DFT results

## amorphous In-Ga mixed oxide with a molar In-to-Ga ratio of 1:5, In atom (bonded to 5 O at 2.08 to 2.27 Å), sample 6, generated by quenching, no defect introduced
r2SCAN with semicore states results
remark: such values missed their lab check, which had only other elements; a learned potential made the glass
quadrupole coupling C_Q of ¹¹⁵In: -120 MHz

## amorphous In-Ga-Zn oxide (In:Ga:Zn = 3:1:1), In atom (bonded to 5 O; 3.98 Å from the defect) at an O vacancy with one H 3.9 Å away (charge -1; as H on metal; the missing O was bonded to 2 In and 1 Zn; the metals nearest to the vacant site are Ga at 1.1 Å, Zn at 1.8 Å, Zn at 2.0 Å, In at 3.3 Å and Zn at 3.4 Å)
r²SCAN results
remark: such values missed their lab check, which had only other elements; a learned potential made the glass; it may ionize in a larger cell; metals trap two of the electrons, and in HSE06 such forms are almost never as stable as charge +1; the sign means little, as η is near 1
quadrupole coupling C_Q of ¹¹⁵In: -218 MHz
field-gradient asymmetry η: 0.92

## amorphous In-Ga oxide (In:Ga = 3:1), In atom (neighbours O at 2.07, 2.11, 2.15, 2.18, 2.26 and 2.40 Å; nearest metal In at 3.16 Å; 3.19 Å from the defect) at interstitial H (charge +1; as a hydroxyl; nearest metals In at 2.5 Å, In at 2.7 Å, In at 2.9 Å, In at 3.2 Å and In at 3.3 Å)
HSE06 on r2SCAN geometries results
remark: such values missed their lab check, which had only other elements; a learned potential made the glass
quadrupole coupling C_Q of ¹¹⁵In: 205 MHz
field-gradient asymmetry η: 0.75

## amorphous In-Zn mixed oxide with a molar In-to-Zn ratio of 1:1, In atom (bonded to 5 O at 2.08 to 2.20 Å), sample 7, generated by quenching, no defect introduced
LAK on r2SCAN geometries results
remark: such values missed their lab check, which had only other elements; a learned potential made the glass
quadrupole coupling C_Q of ¹¹⁵In: 285 MHz

## amorphous In-Ga-Zn-O (In:Ga:Zn = 3:2:1), In atom (bonded to 6 O at 2.11 to 2.29 Å), sample 3, generated by quenching, no defect introduced
LAK on r2SCAN geometries results
remark: such values missed their lab check, which had only other elements; a learned potential made the glass; the sign means little, as η is near 1
quadrupole coupling C_Q of ¹¹⁵In: -136 MHz

## amorphous In-Ga-Zn oxide (In:Ga:Zn = 2:3:1), In atom (bonded to 5 O; 3.32 Å from the defect) at interstitial H (charge -1; as H on metal; nearest metals Ga at 1.9 Å, In at 1.9 Å, Ga at 3.0 Å, Ga at 3.2 Å and Ga at 3.3 Å)
r²SCAN results
remark: such values missed their lab check, which had only other elements; a learned potential made the glass; usually not the lowest form at this charge
quadrupole coupling C_Q of ¹¹⁵In: 308 MHz
field-gradient asymmetry η: 0.88

## amorphous In-Ga-Zn-O (In:Ga:Zn = 2:1:3), In atom (bonded to 6 O at 2.08 to 2.59 Å), sample 6, generated by quenching, no defect introduced
LAK on r2SCAN geometries results
remark: such values missed their lab check, which had only other elements; a learned potential made the glass; the sign means little, as η is near 1
quadrupole coupling C_Q of ¹¹⁵In: 159 MHz

## amorphous In-Zn oxide (In:Zn = 2:1), In atom (bonded to 6 O at 2.06 to 2.33 Å) (the lower in coupling of 2 such), defect-free, quenched sample 6
r2SCAN with semicore states results
remark: such values missed their lab check, which had only other elements; a learned potential made the glass
quadrupole coupling C_Q of ¹¹⁵In: -249 MHz

## amorphous In-Zn oxide (In:Zn = 1:3), In atom (bonded to 6 O; 2.75 Å from the defect) at interstitial H (charge +1; as a hydroxyl; nearest metals Zn at 2.2 Å, Zn at 2.5 Å, In at 2.7 Å, In at 2.8 Å and Zn at 2.8 Å)
HSE06 on r2SCAN geometries results
remark: such values missed their lab check, which had only other elements; a learned potential made the glass
quadrupole coupling C_Q of ¹¹⁵In: 120 MHz

## amorphous In-Ga-Zn-O (In:Ga:Zn = 5:1:3), In atom (bonded to 5 O; 2.68 Å from the defect) at interstitial H (charge -1; as H on metal; nearest metals Zn at 1.7 Å, In at 1.9 Å, In at 2.7 Å, In at 3.3 Å and Ga at 3.3 Å)
LAK on r2SCAN geometries results
remark: such values missed their lab check, which had only other elements; a learned potential made the glass; usually not the lowest form at this charge
quadrupole coupling C_Q of ¹¹⁵In: 265 MHz

## In2O3 in the amorphous state, In atom (bonded to 6 O; 2.51 Å from the defect) at interstitial H (charge -1; as a hydroxyl; nearest metals In at 2.5 Å, In at 2.6 Å, In at 2.6 Å, In at 2.7 Å and In at 3.0 Å)
LAK on r2SCAN geometries results
remark: such values missed their lab check, which had only other elements; a learned potential made the glass; it may ionize in a larger cell; metals trap two of the electrons, and in HSE06 such forms are almost never as stable as charge +1; includes a lasting rearrangement of the glass
quadrupole coupling C_Q of ¹¹⁵In: 179 MHz

## amorphous In-Ga-Zn-O (In:Ga:Zn = 10:1:1), In atom (neighbours O at 2.03, 2.08, 2.10 and 2.12 Å; nearest metal In at 3.22 Å; 2.25 Å from the defect) at an O vacancy (charge +2; the missing O was bonded to 4 In; nearest metals In at 2.2 Å, In at 2.4 Å, In at 2.7 Å, In at 2.8 Å and In at 3.5 Å)
r²SCAN results
remark: such values missed their lab check, which had only other elements; a learned potential made the glass
quadrupole coupling C_Q of ¹¹⁵In: 422 MHz
field-gradient asymmetry η: 0.74

## amorphous In-Ga mixed oxide with a molar In-to-Ga ratio of 1:2, In atom (bonded to 5 O; 3.35 Å from the defect) at an O vacancy (charge 0; the missing O was bonded to 2 Ga; nearest metals Ga at 1.6 Å, Ga at 1.7 Å, Ga at 2.6 Å, In at 3.3 Å and In at 3.5 Å)
HSE06 on r2SCAN geometries results
remark: such values missed their lab check, which had only other elements; a learned potential made the glass
quadrupole coupling C_Q of ¹¹⁵In: 266 MHz

## amorphous In-Ga oxide (In:Ga = 1:1), In atom (bonded to 4 O; 2.45 Å from the defect) at interstitial H (charge +1; as a hydroxyl; nearest metals In at 2.4 Å, Ga at 2.4 Å, Ga at 2.5 Å, In at 2.6 Å and In at 3.8 Å)
LAK on r2SCAN geometries results
remark: such values missed their lab check, which had only other elements; a learned potential made the glass
quadrupole coupling C_Q of ¹¹⁵In: -223 MHz

## amorphous In-Zn oxide (In:Zn = 5:1), In atom (bonded to 5 O at 2.08 to 2.24 Å), defect-free, quenched sample 5
LAK on r2SCAN geometries results
remark: such values missed their lab check, which had only other elements; a learned potential made the glass
quadrupole coupling C_Q of ¹¹⁵In: 197 MHz

## amorphous In-Ga-Zn-O (In:Ga:Zn = 1:4:1), In atom (bonded to 5 O; 3.58 Å from the defect) at an O vacancy (charge 0; the missing O was bonded to 3 Ga; nearest metals Ga at 1.4 Å, Ga at 1.7 Å, Ga at 2.4 Å, Ga at 3.5 Å and In at 3.6 Å)
r²SCAN results
remark: such values missed their lab check, which had only other elements; a learned potential made the glass
quadrupole coupling C_Q of ¹¹⁵In: 286 MHz
field-gradient asymmetry η: 0.45